Compound & Symmetry & System & Method & Remark & Result & lab value \\
\hline
PbGe2SSe2 & Imm2 & at 4 GPa & HSE06 & - & onset of the high-absorption region (α ≥ 10/μm) 1.270 eV; reflectance R at λ = 589 nm 54.28 %; real part of the complex refractive index at 589 nm 5.497; extinction coefficient k at 589 nm 2.426; real part of the complex refractive index at 193 nm 1.000; extinction coefficient k at 193 nm 2.000 & - \\
La$_{2}$Fe$_{2}$SiGe$_{3}$ & P-1 & - & HSE06 & doubtful: it includes the strain energy of another functional's geometry & formation energy per atom -0.24 eV atom⁻¹ & - \\
AlCo$_{3}$Ag & R3m & - & r²SCAN & - & total magnetic moment per atom 0.98 μB per atom & - \\
Ti$_{3}$Pd$_{4}$ & I4/mmm & - & PBEsol & - & wavenumber of the lowest-lying optical phonon at the Brillouin zone centre (negative if imaginary) 81.20 cm⁻¹ & - \\
FeNi$_{2}$Ga & P4/mmm & at 5 GPa & r²SCAN & - & total magnetic moment per atom 0.96 μB per atom & FeNi2Ga (orthorhombic martensite) at ambient pressure: saturation moment per atom 0.792 μB (5 K) \\
chalcopyrite copper aluminum disulfide & I-42d & +0.5% biaxial strain in the (001) plane & PET-MAD-S 1.6 (machine-learned potential) & - & strain energy E$_{s}$ 0.248 meV atom⁻¹; avg. in-plane stress (+ = tension) 0.442 GPa & - \\
CoAl$_{6}$Ge$_{2}$ & P-6 & -4.5% uniaxial strain along [11-20] & PBEsol+DMFT & - & largest long-lived d-shell local moment in the paramagnetic state 0.072 Bohr magnetons; largest instantaneous d-shell magnetic moment 1.299 Bohr magnetons; quasiparticle mass enhancement 1.066 & - \\
W2Mn3Au & P63/mmc & - & PBEsol & - & bulk modulus B$_{0}$ 295 GPa & - \\